DFT results

LaMg2Ni3 (P6/mmm) / DFT (r2SCAN) / density of states at the Fermi level: 0.40 per eV per atom
EuTlS₂ (R-3m) / r2SCAN+rVV10 / density of states at the Fermi level: 0.65 per eV per atom
Hf3V8In (R3m) / DFT (r2SCAN) / density of states at the Fermi level: 0.93 per eV per atom
Ga₂PdMgSc₄ (R-3m) / DFT (r2SCAN) / density of states at the Fermi level: 0.42 per eV per atom
SnRb₂I₅ (Cm) / r2SCAN+rVV10 / density of states at the Fermi level: 0.21 per eV per atom
Sc2HfCo (Cmcm) / DFT (r2SCAN) / density of states at the Fermi level: 0.67 per eV per atom
AgBiO3 (Cmmm) / DFT (r2SCAN) / density of states at the Fermi level: 0.22 per eV per atom
AuSc₂As (Cmcm) / DFT (r2SCAN) / density of states at the Fermi level: 0.43 per eV per atom
NbTa₄ (I4/m) / DFT (r2SCAN) / density of states at the Fermi level: 1.29 per eV per atom
In₆Ca₁₃F₄₃ (R3) / DFT (r2SCAN) / density of states at the Fermi level: 0.11 per eV per atom
RhSbSe (Pmn21) / DFT (r2SCAN) / density of states at the Fermi level: 0.062 per eV per atom
SnCu₂Ba (R-3m) / DFT (r2SCAN) / density of states at the Fermi level: 0.33 per eV per atom
MnMoTa₄ (P4/mmm) / DFT (r2SCAN) / density of states at the Fermi level: 0.56 per eV per atom
Al₅V₂ (P4/mbm) / DFT (r2SCAN) / density of states at the Fermi level: 0.30 per eV per atom
Rh₂BaSi₂ (Fddd) / DFT (r2SCAN) / density of states at the Fermi level: 0.55 per eV per atom
FeCo₃N₄ (I-42m) / DFT (r2SCAN) / density of states at the Fermi level: 0.48 per eV per atom